half-Heusler NiZnSb, J ⟂ [1-10] within the (110) surface plane, single crystal, Fuchs-Sondheimer-type diffuse surfaces with p = 0
functional: r2SCAN + a Boltzmann size-effect model
remark: not checked against measurements; its bulk resistivity comes from a calculation that missed its lab check
resistivity of a 5 nm wide square wire at 295 K: 24.1 μΩ·cm
resistivity of a 10 nm wide square wire at 295 K: 16.2 μΩ·cm
resistivity of a 20 nm wide square wire at 295 K: 11.9 μΩ·cm

δ-phase ZnCl2(100), reaction Zn(NMe3)* + 2 Cl* → Zn vacancy + ZnCl2(NMe3)(g) at a top Zn atom (originally bonded to 4 Cl), simulation cell with a 1.82 nm² cross-section parallel to the surface
functional: rev-vdW-DF2//r2SCAN+rVV10
remark: not checked against measurements
desorption energy of the volatile etch product: 2.06 eV

transition state for diffusion of H into the Si-terminated tetragonal WSi2(112) surface, the most weakly bound atom of an adsorbed layer of 9.7 H atoms/nm² (8 per cell), with the others left on the surface, between its most stable site up to 2.15 Å deep and that 2.15 to 4.3 Å deep
functional: rev-vdW-DF2
frequency ν of the softer of the two H vibrations perpendicular to the diffusion path, host held fixed: 975 cm⁻¹
ν⊥(H) (higher of two modes perpendicular to the path, fixed host): 1753 cm⁻¹

a-Si3N4 with 4.3 NH2/nm² and 4.3 NH/nm², reaction N-H* + HfCl4 → N-HfCl3* + HCl at a full inhibitor layer of acetylacetone (enol) (bound by Hacac + NH2* → C5H7O2* + NH3; 3.4 per nm²), less one molecule per cell,, in-plane cell area 1.16 nm², pressure of the gas 10 Pa
functional: transition-state theory on ωB97M-V//r2SCAN+rVV10
remark: not checked against measurements; from a constrained structure, not a true saddle; its edge-sharing tetrahedra may be unusually reactive; one patch of a glass that a learned potential made; the slab has a lower form; with estimated vibrations
kB T² d ln k/dT for the reaction from the adsorbed state at 250 °C: 1.12 eV
log10[k(250 °C)/s⁻¹] for the adsorbed precursor state reacting: 2.3
log10 of the reaction probability per impingement at T = 250 °C: -4.6

gas-phase reaction Ru(MeCp)(dmpd) + NH3 → Ru(MeCp)(NH2) + Hdmpd, dmpd: 2,4-dimethylpentadienyl
functional: CCSD(T)//PBE0-D3(BJ)
remark: not checked against measurements
ΔH_rxn at 298 K: 227.7 kJ mol⁻¹

interstitial H in amorphous In-Ga-Zn oxide (In:Ga:Zn = 2:3:1), 174-atom sample no. 2
functional: r2SCAN
remark: a learned potential made the glass; not checked against measurements; the RPA puts such levels lower in energy
energy below the CB edge at which the formation energies of the most stable +1 site and the most stable -1 site cross (hydride only for charge -1): -1.08 eV
energy separation EC − ET for the +1/-1 transition between the lowest-energy sites of the two charge states: -0.88 eV

Li2AuGa (F-43m)
functional: PBEsol
remark: not checked against measurements
squared Drude plasma energy: 59.9 eV²

B-doped monoclinic HfO2 (P21/c) with B on 6.25% of cation sites and charge-compensating vacancies on 1.56% of O sites, fully relaxed, single Hf30B2O63 SQS
functional: LDA
remark: not checked against measurements
mean high-frequency relative permittivity: 4.81

slab model of the orthorhombic Pca21 HfO2 (011) surface (free-standing, 8 cation layers), polar c direction, ε∥ = -3% (biaxial), each 35 Å² cell carrying 1 extra OH⁻ on its positive surface and 1 extra H⁺ on its negative surface
functional: HSE06 on r2SCAN+rVV10 geometries
remark: not checked against measurements; it may have no barrier to the lower form; sensitive to the arrangement of H; only metastable
difference in vacuum energy level, positively poled face minus negatively poled face: 0.82 eV
ionization energy shift with respect to the bare film (referenced to the bulk band edge, average of both faces): -0.50 eV

aqueous oxidation of the Si-Si bond of SiH(GeH3)(SiH3)-SiH3 (a cluster model of SiGe) by HO2⁻, 3 additional explicit water molecules, 1 M etchant, stepwise oxidation
functional: ωB97M-V/SMD//B3LYP-D4
remark: this method missed its lab check
free energy of the pre-reaction complex with respect to the isolated reactants at 25 °C: 26.1 kJ mol⁻¹
G(intermediate) − G(separated reactants) with the bond still intact at 25 °C: 15.2 kJ mol⁻¹
ΔG(isolated reactants → TS2) at 25 °C (Si-O forms while Si-Si and O-O break in TS2): 48.1 kJ mol⁻¹
G(product complex) − G(separated reactants) at 25 °C: -481.5 kJ mol⁻¹

Ni adatom on free-standing monolayer 2H-MoS2
functional: rev-vdW-DF2
remark: not checked against measurements
E^f[D^0] with fcc Ni as the Ni reservoir: 1.45 eV

a single Co adatom on Co(0001) with Cu in a quarter of its top layer
functional: transition-state theory on RPBE
remark: not checked against measurements; the added element's arrangement is assumed
jump rate per path along the easiest diffusion direction at 25 °C: 1000 s⁻¹
jump rate per path along the easiest diffusion direction at 100 °C: 78000 s⁻¹
jump rate per path along the easiest diffusion direction at 250 °C: 1.1e+07 s⁻¹
jump rate per path along the easiest diffusion direction at 400 °C: 1.8e+08 s⁻¹

the gas-phase abstraction Al(CH3)2Cl + SiCl3 → Al(CH3)2 + SiCl4
functional: ωB97M-V on a saddle from the learned potential OrbMol-v2
remark: not checked against measurements; DFT didn't confirm this saddle
doublet transition-state energy without ZPE, relative to the free reactants: -1.9 kJ mol⁻¹

clean SrO-terminated (001) surface of tetragonal SrTiO3, etch step *OH + *OH → *O + H2O(g) (H2O forming from OH and a neighbouring OH; once the site has reacted with 2 HBr), simulation cell with a 1.21 nm² cross-section parallel to the surface
functional: rev-vdW-DF2//r2SCAN+rVV10
remark: not checked against measurements; the initial surface may have a lower form
ΔEr for forming the separated products: 1.37 eV

adsorbed rhodium cluster of 6 atoms on clean RuAl(110), lowest-energy structure found, unreacted with the surface
functional: PBEsol
remark: the same calculation in r2SCAN+rVV10 missed its lab check; a larger cell may hold a lower, longer shape
energy gain per atom on clustering of isolated adatoms (positive if clustering is favourable): 0.45 eV
E_detach (one atom to an isolated adatom): 0.76 eV
E_f/atom, referenced to the bulk metal: 0.51 eV
Eb/n relative to isolated gas-phase atoms (positive = bound): 6.16 eV
fragmentation energy, N → 4 + 2 atoms, both fragments adsorbed: 1.16 eV
fragmentation energy, N → 3 + 3 atoms, both fragments adsorbed: 0.54 eV

Si, monovacancy, spin-polarized, total moment 0 μB at charge state 0 and 1 μB at charge state -1
functional: DD-r2SCAN
remark: the spin is unsure; a lower electronic state was found; such values missed their lab check
relaxation energy in charge state 0, from the equilibrium geometry of charge state -1: 0.15 eV
SHR in charge state 0, from the geometry of charge state -1: 11
effective vibrational quantum ħΩ at charge 0 along the generalized coordinate Q between charge states 0 and -1: 13 meV
relaxation energy in charge state -1, from the equilibrium geometry of charge state 0: 0.20 eV
SHR in charge state -1, from the geometry of charge state 0: 13
effective vibrational quantum ħΩ at charge -1 along the generalized coordinate Q between charge states 0 and -1: 16 meV

bare hexagonal La2O3(0001), N atom (in C2H6N; bonded to 2 C, and to 2 La of the surface) of the adsorbed product of the step SiMe3(NMe2) → SiMe3* + NMe2*, coverage 0.83 per nm²
functional: r2SCAN on r2SCAN+rVV10 geometries
remark: the product may have lower forms
ground-state q_Bader(N): -1.25 e

RuTi (Pm-3m), Cu migration by the vacancy mechanism, on Ti's site, paired with a vacancy of Ti
functional: RPBE on r2SCAN geometries
remark: not checked against measurements; may not be converged with the cell's size
vacancy–solute binding energy, positive for attraction: -0.37 eV

process e⁻ + SeCl(NH2) → SeCl + NH2⁻ (dissociative attachment, gas phase)
functional: ωB97M-V//ωB97X-D3(BJ)
remark: not checked against measurements
Eth (thermochemical, 0 K): 1.91 eV

4H-SiC, phosphorus dopant on a carbon site adjacent to a vacant carbon site, 4H polytype, charge +2, spin 1/2, on the quasi-cubic site of C and the quasi-cubic site of C, about C1 symmetry, nucleus: C with 4 Si at 1.87 to 1.89 Å, 4.96 Å from the atom with the most spin, mean of 2 alike
functional: r2SCAN on HSE06 geometries
remark: in a test radical the isotropic part was over 25% off the all-electron value
isotropic HFCC for ¹³C: 21.9 MHz
¹³C anisotropic hyperfine parameter b (A∥ = a + 2b): 3.20 MHz

W at the Σ5 (310)[001] symmetric tilt grain boundary of Cu (fcc), dopant on Cu site, 2.47 dopant atoms/nm²
functional: r2SCAN + Landauer transport
remark: this method missed its lab check on pure metals' clean boundaries; may not be converged
RA_doped − RA_clean: 0.489 fΩ m²
resistance–area product (RA): 0.641 fΩ m²
R̄: 42.3 %
area-normalized Landauer conductance: 0.6604 ×10¹⁵ S/m²

gaseous Se(iPr)⁻, singlet, anion of: isopropylselenium
functional: ωB97X-D3(BJ)
ZPE: 2.541 eV

hcp Zn (#194), r2SCAN-optimized geometry
functional: LAK
resistivity–mean free path product for transport along a, constant-λ approximation: 10.9 ×10⁻¹⁶ Ω m²
resistivity–mean free path product for transport along c, constant-λ approximation: 8.12 ×10⁻¹⁶ Ω m²
ρλ product (constant mean free path, from the direction-averaged conductivity): 9.79 ×10⁻¹⁶ Ω m²

gaseous Cu(nacnac)(N2), nacnac: N,N'-dimethyl-2,4-pentanediiminato
functional: PBE0-D3(BJ)
molecular dipole: 0.36 D
HOMO level: -5.23 eV
calculated HOMO/LUMO gap, ΔEH-L: 4.15 eV
zero-point vibrational correction: 529.8 kJ mol⁻¹
standard-state entropy at 298 K: 492 J/(mol K)
calculated harmonic wavenumber of the strongest IR absorption band: 2348 cm⁻¹